RbInO2 in R-3m, keeping the KInO2 lattice; r²SCAN; mean nearest-neighbor separation: 2.336 Å; avg. NN distance at the Rb site (6 neighbors): 2.736 Å
AlLaZnIn2 in I-4m2; r²SCAN; heat of formation: -0.39 eV/atom
MgZnY4O8 in F-43m; r2SCAN+D3(BJ); ε(0): 13.9
D022 VNi3, shear strain of +3.38% between the [100] and [001] directions; r²SCAN; mean nearest-neighbor separation: 2.451 Å; min. Ni–1NN distance: 2.451 Å; first-shell Ni bond distance (max.): 2.537 Å
Y2Ru3Cu in R-3m; MACE-MPA-0 (machine-learned potential); heat of formation: -0.28 eV/atom
NaAg3ZrSe4 in P-43m; PBEsol; calculated Eg^dir: 1.521 eV
Ni8Sn in I4/mmm, -1.5% biaxial strain in the (001) plane; SevenNet-l3i5 (machine-learned potential) (remark: without LO-TO splitting); ω_max(Γ): 266 cm⁻¹
Zr3Ir2In3 in P-62m; LDA; V/N: 19.3 A^3/atom
Pt2Se3S in P2/m; rev-vdW-DF2; heat of formation: -0.39 eV/atom
BeCd4Se3Te2 in Imm2; r²SCAN; calculated density: 5.507 g cm⁻³; mean nearest-neighbor separation: 2.615 Å; cell length a: 4.275 Å; b lattice parameter: 4.309 Å; lattice constant c: 31.13 Å; avg. NN distance at the Cd site (4 neighbors): 2.708 Å
Mg4CdZnO6 in P-3m1; PBEsol; elastic stiffness constant C13: 88.89 GPa; elastic stiffness constant C33: 315.9 GPa; elastic stiffness constant C44: 76.13 GPa; Poisson's ratio from the Hill-averaged bulk and shear moduli: 0.266; longitudinal acoustic velocity (polycrystalline average): 7.379 km/s; isotropic aggregate VS: 4.167 km/s
W3Al2 in P4/mbm, keeping the Ta3Al2 lattice; HISS+SOC; calculated band gap: 0.00 eV
Ta4TiVN6 in P-6; HSE06; density of electronic states g(E) within roughly 0.4 eV on either side of the Fermi level: 0.134 states/eV per atom
Ga5AlP4As2 in P3m1, uniaxial strain ∥ [11-20]: +2%, transverse dimensions constant; HSE06; calculated band gap: 1.10 eV
Sn2Ge4SeTe5 in P3m1; r²SCAN; V/N: 28.9 A^3/atom
Sr2Ni2Ru2Si3Ge in C2, (001) in-plane biaxial strain of +1.5%; LDA; density of electronic states g(E) within roughly 0.2 eV on either side of the Fermi level: 0.428 states/eV per atom